PBEsol run on Mg3Zn3S2Te4 (P1), Cu incorporated on the Mg sublattice (next to 2 S and 2 Te), 1 in 9 (remark: doubtful: the moment doesn't fit the electron count, so bands are partly filled on this k-mesh) finished: net spin moment of the cell = 0.884 μB, largest spin moment on one atom = 0.162 μB
HSE03 run on Yb5Cu2Cd (I4/mcm) finished: density of states within about 0.4 eV of the Fermi level = 0.523 states/eV per atom
PBEsol run on MoSi2 (molybdenum disilicide) (Pnma), Re incorporated on the Mo sublattice, 12.5% Re finished: density of states within about 0.4 eV of the Fermi level = 0.127 states/eV per atom
r2SCAN run on Co5BSi2(101) surface (I4/mcm), 7.7 Å film finished: mean distance to the nearest neighbour = 2.130 Å, distance between the film's outermost nuclei = 6.671 Å, shortest distance between two atoms = 1.944 Å
WC run on LuCoH3(100) surface (Cmcm), 3.5 Å film finished: net magnetic moment = 0.20 μB/atom
HSE06 run on TiMnRhGe(110) surface (F-43m), 8.4 Å film (remark: doubtful) finished: net magnetic moment = 0.37 μB/atom
r²SCAN+SOC run on Cd2Hg2STe3 (Pmm2), neutral Cd vacancy (next to 2 S and 2 Te), 32-atom cell, from the pure elements (remark: doubtful: it includes the strain energy of another functional's geometry) finished: formation energy = 2.61 eV
HSE06 run on Cu2HgGeTe2S2 (Fmm2) finished: theoretical band gap = 0.48 eV